Sn-doped Σ9 (221)[11̄0] symmetric tilt grain boundary of fcc Rh, substitutional at the most open Rh site, one solute per 0.87 nm² by r²SCAN (remark: this method missed its lab check) -> segregation energy from a substitutional site in bulk Rh (negative if bound) -0.22 eV